First-principles data

r2SCAN meta-GGA predicts that Sr$_{\mathrm{Ga}}$ in ZnInGaO$_4$ (IGZO) (R3m) has a nearest-neighbour distance d$_{NN}$ of Sr (neighbour: O), charge +1 of 2.27 angstrom and a distance of the Sr atom from the lattice site, charge +1 of 0.41 angstrom.